Calculated properties

We ran r2SCAN meta-GGA on SrNiGeSi2 in I4mm (remark: metallic, and in good metals electrons carry most of the heat) and found that its Pugh's ductility index (B/G) is 1.59, its longitudinal sound velocity is 5.67 km s⁻¹, its shear wave velocity is 3.32 km s⁻¹, its average elastic wave velocity vm is 3.68 km s⁻¹, its θ_Debye is 420 K and its lower limit of lattice thermal conductivity is 1.0 W m⁻¹ K⁻¹.
We ran r2SCAN shifted to the HSE06 gap on CaSO₄ in I4₁/amd and found that its threshold energy for direct absorption of 1 per micrometer is 8.71 eV, its computed absorption onset relative to the band gap is 0.68 eV, its threshold energy for direct absorption of 10 per micrometer is 8.94 eV, its α_direct at λ = 589 nm is 0.00 per μm and its photovoltaic efficiency limit of a 0.5 μm film from direct optical transitions is 0.0 %.
When MnPt₅Ga in P4/mmm is calculated with r2SCAN meta-GGA, the real dielectric function ε1(633 nm) is -3.5 and the Im(ε) at 633 nm is 28.
We ran r2SCAN meta-GGA on Cu₆Zn₂Al in C2/m and found that its real dielectric function ε1(633 nm) is -13 and its Im(ε) at 633 nm is 6.0.
When Ca₅Pu₃N₈ in R3̄m is calculated with r2SCAN meta-GGA, the intraband plasma frequency is 0.78 eV, the rms electron group velocity at EF is 1.66 ×10⁵ m/s, the electrical resistivity times electron MFP is 141 ×10⁻¹⁶ Ω m², the lowest plasma frequency ωp is 0.11 eV, the ωp,max is 0.96 eV and the resistivity–mean free path product along the best axis is 94.9 ×10⁻¹⁶ Ω m².
When ReCoB in Pnma is calculated with r2SCAN meta-GGA, the unscreened free-electron (Drude) plasma energy is 2.98 eV, the minimum unscreened plasma energy over polarizations is 2.19 eV, the −ε1/ε2 at 633 nm is 0.08, the αs (opaque sample) is 38 %, the visible light transmittance of a 10 nm film is 14 % and the hyperbolic bandwidth is 0.00 eV.
We ran r2SCAN+rVV10 on Li₂SrThCl₈ in P2/m and found that its average volume per atom is 27.0 Å³/atom.
When K2TaPN4 in I-4 is calculated with r2SCAN meta-GGA, the NN P–N separation is 1.63 Å, the NN Ta–N separation is 1.92 Å and the NN K–N separation is 2.93 Å.